First-principles data

NbBiLi₂O₆ [P4/m]
functional: DFT-PBEsol
density of states within about 0.2 eV of the Fermi energy: 0.046 states/eV per atom

Al₂InYN₄ [Pmmm], external pressure of 7.5 GPa
functional: DFT-PBEsol
calculated direct gap Eg,dir: 1.468 eV